* monoclinic RhCoNi$_{2}$ in C2/m, No. 12: DFT-PBEsol average of the 12 shortest interatomic distances from the Ni site 2.524 angstrom
* monoclinic Ag$_{3}$Ni$_{3}$Sn$_{2}$ in Pm, No. 6: DFT-PBEsol average of the 12 shortest interatomic distances from the Ni site 2.806 angstrom